Ba2BiAlO6 (Fm-3m) was studied in r2SCAN (remark: may be too low, without LO-TO splitting), where its highest phonon frequency ω_max equals 695 1/cm.
Within r2SCAN, CaMg2AsP (P3m1) is found to have a highest phonon frequency ω_max of 363 1/cm, a highest zone-centre LO frequency of 363 1/cm, an average phonon frequency of 211 1/cm, a ΘD from the first moment of the phonon DOS of 405 K, a width of the largest phonon bandgap of 0 1/cm and an E_ZPE of 39.3 meV atom⁻¹.
full-Heusler Ni2MnSn was studied in r2SCAN, where its highest phonon frequency ω_max equals 237 1/cm, its average phonon frequency equals 156 1/cm, its ΘD from the first moment of the phonon DOS equals 299 K, its width of the largest phonon bandgap equals 0 1/cm, its E_ZPE equals 29.0 meV atom⁻¹ and its mass-specific isochoric heat capacity at 298 K equals 0.325 kJ/(kg K).
Within r2SCAN+rVV10, Cs6K3AlSb4 (P63/mmc) is found to have a highest phonon frequency ω_max of 305 1/cm, a highest zone-centre LO frequency of 305 1/cm, an average phonon frequency of 83 1/cm, a ΘD from the first moment of the phonon DOS of 159 K, a width of the largest phonon bandgap of 113 1/cm and an E_ZPE of 15.4 meV atom⁻¹.
Within r2SCAN, CsSb2F7 (C2/c) is found to have a highest phonon frequency ω_max of 572 1/cm, a highest zone-centre LO frequency of 569 1/cm, an average phonon frequency of 221 1/cm, a ΘD from the first moment of the phonon DOS of 423 K, a width of the largest phonon bandgap of 85 1/cm and an E_ZPE of 41.0 meV atom⁻¹.
Within r2SCAN, LaY7O12 (I212121) is found to have a highest phonon frequency ω_max of 612 1/cm, a highest zone-centre LO frequency of 612 1/cm, an average phonon frequency of 311 1/cm, a ΘD from the first moment of the phonon DOS of 596 K, a width of the largest phonon bandgap of 31 1/cm and an E_ZPE of 57.8 meV atom⁻¹.
Hf4TiC5 (I4/m) was studied in r2SCAN, where its highest phonon frequency ω_max equals 723 1/cm, its average phonon frequency equals 373 1/cm, its ΘD from the first moment of the phonon DOS equals 716 K, its width of the largest phonon bandgap equals 70 1/cm, its E_ZPE equals 69.4 meV atom⁻¹ and its mass-specific isochoric heat capacity at 298 K equals 0.226 kJ/(kg K).
C7H6FNO4 (C2/c) was studied in r2SCAN+rVV10, where its highest phonon frequency ω_max equals 3213 1/cm, its highest zone-centre LO frequency equals 3213 1/cm, its average phonon frequency equals 1023 1/cm, its ΘD from the first moment of the phonon DOS equals 1963 K, its width of the largest phonon bandgap equals 757 1/cm and its E_ZPE equals 190.3 meV atom⁻¹.
Within r2SCAN, FeCo4Al5 (P4/mmm) is found to have a highest phonon frequency ω_max of 432 1/cm, an average phonon frequency of 277 1/cm, a ΘD from the first moment of the phonon DOS of 532 K, a width of the largest phonon bandgap of 12 1/cm, an E_ZPE of 51.6 meV atom⁻¹ and a mass-specific isochoric heat capacity at 298 K of 0.500 kJ/(kg K).
Within r2SCAN, LaScS3 (Pnma) is found to have a highest phonon frequency ω_max of 397 1/cm, a highest zone-centre LO frequency of 397 1/cm, an average phonon frequency of 199 1/cm, a ΘD from the first moment of the phonon DOS of 382 K, a width of the largest phonon bandgap of 0 1/cm and an E_ZPE of 37.1 meV atom⁻¹.
Within r2SCAN+U, CrMoO4 (Cmmm) (remark: has imaginary modes; may be too low, without LO-TO splitting) is found to have a highest phonon frequency ω_max of 801 1/cm.
AuCrSe4 (P2/m) was studied in r2SCAN (remark: may be too low, without LO-TO splitting), where its highest phonon frequency ω_max equals 277 1/cm.